{"compound": "(0001) surface of β-Si3N4 bearing 6.0 NH2 and 6.0 NH per square nanometer", "system": "band of the C-H stretch of CH3 bonded to N (mixed with the symmetric C-H stretch of CH2 bonded to C and N; the 4th highest in wavenumber of 4 such; 2 modes per cell) at the reacting site after the step N-H* + Hf(NEtMe)4 → N-Hf(NEtMe)3* + HNEtMe, 1.5 nm² surface cell", "method": "DFT (PBEsol)", "remark": "not checked against measurements; the product may have lower forms; rough, from few k-points", "IIR per cell (in-plane, x + y) [km/mol]": 300}